Computed values

With DFT (r2SCAN), we obtain for an O atom (bonded to 1 In and 3 Zn; 3.88 Å from the defect) at an O vacancy holding one H (charge -1; as H on metal; the missing O was bonded to 1 In and 2 Zn; nearest metals Zn at 1.8 Å, Zn at 2.0 Å, In at 2.2 Å, In at 3.2 Å and Zn at 3.3 Å) in amorphous In-Zn mixed oxide with a molar In-to-Zn ratio of 1:2 (remark: not checked against measurements; a learned potential made the glass; it may ionize in a larger cell; metals trap two of the electrons, and in HSE06 such forms are almost never as stable as charge +1; without the cell's charged background, about 0.2 eV higher per unit of positive charge; with the core hole its sign may differ) an initial-state chemical shift of the O 1s binding energy from its mean in the defect-free film of 0.00 eV and an initial-state chemical shift of the O 1s XPS binding energy from the same atom's defect-free value of 0.08 eV.
Calculations on the Ca_W defect in tungsten(VI) oxide (WO₃) (P2₁/c) with hybrid DFT (HSE06) (remark: this charge state isn't settled) yield a shortest Ca–O bond length, q = -2 of 2.15 Å, a Ca dopant offset from the lattice site at q = -2 of 0.20 Å, a shortest Ca–O bond length, q = -4 of 2.16 Å and a Ca dopant offset from the lattice site at q = -4 of 0.10 Å.
Calculations on the reaction Si-O + HF → Si-F + H-O of one molecule with one Si-O bond in organosilicate glass (SiCOH) with two methyl groups to three Si (modelled as Si27C18O45H54) (at one 1.64 Å bond picked for a low product, with the attacked Si bonded to 3 O and 1 C, and the leaving O to 2 Si at an angle of 134° to the bond, at the transition state) with r²SCAN+rVV10 (remark: the glass is a bond-switching model) yield a Bader charge on the attacked Si atom of 3.14 e, a Bader charge on the leaving O atom of -1.57 e, a partial charge (Bader) on the molecule's F of -0.81 e and a Bader charge of the transferred hydrogen of 0.69 e.
Calculations on a Ga atom (bonded to 4 O; 3.10 Å from the defect) at interstitial H (charge +1; as a hydroxyl; nearest metals Zn at 2.4 Å, In at 2.6 Å, In at 2.7 Å, Zn at 2.9 Å and Zn at 3.0 Å) in amorphous InGaZnO4 (cooled at 3 K/ps) with DFT (r2SCAN) (remark: not checked against measurements; a learned potential made the glass; without the cell's charged background, about 0.2 eV higher per unit of positive charge; with the core hole its sign may differ) yield an initial-state chemical shift of the Ga 1s binding energy from its mean in the defect-free film of 0.12 eV and an initial-state chemical shift of the Ga 1s XPS binding energy from the same atom's defect-free value of 0.12 eV.
With PBEsol on rescaled r²SCAN geometries, we obtain for the interstitial-substitutional O-P pair (P on the Al site) in aluminum (Al) (Fm3̄m) (108 atoms in the defect-free supercell) (remark: not checked against measurements; takes r2SCAN's k-mesh correction, which is too large for this functional) a binding energy (most stable structure identified, positive for attraction and negative for repulsion) of 0.094 eV.
With ωB97X-D3(BJ), we obtain for gaseous CuH2⁻ (singlet, anion of: copper dihydride) a zero point energy (ZPE) of 0.268 eV.
With DFT (r2SCAN), we obtain for one impact of a neutral 6.8 eV Xe atom on bare (111) face of Pt (snapshot at maximum force on the projectile, 30° off normal, 0 K slab, initial line of flight 0.83 and 1.94 Å from two outermost-layer Pt atoms) (remark: not checked against measurements; one trajectory, not a mean) an E_pot relative to the resting slab plus the isolated projectile of 4.03 eV.
Calculations on AuCu3-type YSn₃ with r²SCAN+SOC (remark: not checked against measurements) yield an A_FS (sum of spin-up and spin-down) of 31.9 Å⁻², a mean Fermi velocity v_F of 10.3 ×10⁵ m/s and a g(E_F), electronic density of states per atom at the Fermi level of 0.571 states/(eV atom).
With rev-vdW-DF2, we obtain for loss of one F atom from adsorbed SiClF₂ to the surface, forming SiClF* and F*, on Si-terminated TaSi₂(101̄2) (remark: not checked against measurements) a ΔE_r (each adsorbed species calculated separately) of 0.35 eV.
Calculations on the reaction [C4H9O3P]H* + Hf(NMe2)4 → [C4H9O3P]Hf(NMe2)3* + HNMe2 (Hf(NMe2)4 = tetrakis(dimethylamido)hafnium) at a full inhibitor layer of butylphosphonic acid (bound by BuPO3H2 + OH* → PC4H10O3* + H2O; 5.4 per nm²) on amorphous Al₂O₃ surface with an OH density of 7.2 nm⁻² (in-plane cell area 1.11 nm², pressure of the gas 10 Pa) with transition-state theory on r²SCAN+rVV10 (remark: not checked against measurements; a chelated product may be lower; a product has no bond to the surface, and might desorb; from a constrained structure, not a true saddle; one patch of a glass that a learned potential made; other bonds change too; the reference layer relaxed to a lower form; the slab has a lower form; the top may be a constrained point on the way into the layer; with estimated vibrations) yield a log10 of the rate constant of the reverse reaction in s⁻¹ at 250 °C of -0.6.
Calculations on cyclo[CH(CH₃)CH₂CH₂CH₂CH₂]* → cyclo[C(CH₃)CH₂CH₂CH₂CH₂]* + H* on Al/Sc-terminated Al₃Sc(111) with rev-vdW-DF2 (remark: this method missed its lab check) yield an energy barrier for the surface reaction from the adsorbed initial state of 1.17 eV and a transition-state energy referenced to the vapor-phase reactant of 0.62 eV.
Calculations on the aqueous conversion of [Hg(NO3)(H2O)5]⁺ (octahedral, singlet, ligand bound by 1 O) to [Hg(NO3)(H2O)4]⁺ (octahedral, singlet, ligand bound by 2 O) (balanced by liquid water; ligand, in any protonation state: nitrate) with LC-ωPBE-D3(BJ)/SMD//B3LYP-D4 with no outer waters (remark: not checked against measurements) yield a standard Gibbs free energy change at 25 °C of -12.5 kJ/mol.
Calculations on an O atom (bonded to 2 In and 2 Ga at 1.89 to 2.40 Å) in amorphous In-Ga-Zn oxide (In:Ga:Zn = 2:3:1) (defect-free, quenched sample 1) with HSE06 on r²SCAN geometries (remark: such values missed their lab check; a learned potential made the glass) yield a C_Q(¹⁷O) of -3.82 MHz.
Calculations on SiMe2(NMe2)2 adsorbed on bare RuO2(110) (adsorbed without dissociation, 0.85/nm²) with r²SCAN+rVV10 (remark: the slab's magnetism is unchecked; the slab's magnetism is probably much exaggerated; at best metastable, as a reacted form is lower in r2SCAN+rVV10) yield an E_def(surface) of 0.53 eV, a deformation energy of the adsorbate of 1.06 eV, an interaction energy of the deformed adsorbate and surface of -3.86 eV and a nonlocal dispersion contribution to the adsorption energy of -0.96 eV.
Calculations on the 7-cation-layer α-Ga₂O₃(011̄2) slab (corundum, R3̄c) in vacuum (orientation given in the axes of a 5.0 × 5.0 × 13.4 Å cell, both faces clean) with r²SCAN+rVV10 (remark: not checked against measurements) yield an effective coordination number (ECoN) of cation layer 7 from the higher-vacuum-level surface of 4.7.
Calculations on one impact of a neutral 8 eV He atom on bare (100) face of W (θ = 0° from the surface normal, impact parameter b = 0.46 Å (W, top layer) and 1.80 Å (W, depth 1.5 Å), T_slab = 0 K, depth = 0 at the topmost host atom, negative above) with r²SCAN molecular dynamics (remark: one trajectory, not a mean) yield a projectile depth at 20.2 fs of -1.75 Å, a projectile depth at 23.7 fs of -2.24 Å, a projectile depth at 27.2 fs of -2.74 Å and a projectile depth at 30.6 fs of -3.25 Å.